crystal; system; functional; effective number of nearest neighbors of Al; mean Al bond length [Å]; effective number of nearest neighbors of Cr; mean Cr bond length [Å]; effective number of nearest neighbors of N; mean N bond length [Å]
Cr-substituted AlN in the layered hexagonal phase, kept flat, with Cr at 4.17% cation-site occupancy; σ = 0, single SQS configuration, Al46Cr2N48; r2SCAN+rVV10; 4.7; 1.947; 4.9; 2.009; 4.7; 1.949